Simulation summary

* ZnSiO3 (space group #12), uniaxial [010] strain of +3%: rigid-ion Morse (force field) (remark: doubtful: it relaxed to a cell whose proportions differ from the given one's by over 8%) strain energy per atom 5.101 meV/atom, σ (uniaxial, tension positive) 5.045 GPa
* KLiTe (space group #129), -1.5% (001) biaxial strain: rev-vdW-DF2 conduction-band effective mass 0.21 m_e
* delafossite CuInO2 (space group R-3m): PBE+D3(BJ) second-order elastic constant C33 305.1 GPa, second-order elastic constant C44 11.99 GPa
* wurtzite BeO: MACE-MPA-0 (machine-learned potential) bulk modulus 187 GPa; vs experimental value: bulk modulus 210 GPa (bromellite)
* ordered Si1.5Ge0.5C (space group #156): PET-OMat-S (machine-learned potential) lowest Γ-point phonon frequency excluding acoustic modes (imaginary reported as negative) 124.8 1/cm
* WPt (space group #129): DFT (LDA) mean atomic volume 15.0 Å³ per atom
* TiRuO4 (space group #65), +3% (100) biaxial strain: PET-OMat-S (machine-learned potential) mean atomic volume 11.4 Å³ per atom
* Ga2Al2PN3 (space group #42): DFT-PBE cell parameter a 6.704 angstrom, b 6.796 angstrom, lattice constant c 9.281 angstrom, density 4.185 g/cc, avg. NN distance r_NN 1.991 angstrom
* ordered W0.75Mo0.25S2 (space group #44): MACE-MPA-0+D3(BJ) (machine-learned potential) mean atomic volume 18.0 Å³ per atom
* Cs3Bi (space group #225), 2 GPa: DFT (LDA) ν_VRH 0.337
* B4N3P (space group R-3m), +3% shear strain between [1-100] and [11-20]: r²SCAN+D3(BJ) (remark: doubtful) hole eff. mass (directional harmonic avg.) 1.031 m_e
* TaWS2Se2 (space group P3m1): WC density of states within about 0.2 eV of the Fermi energy 0.433 states/eV per atom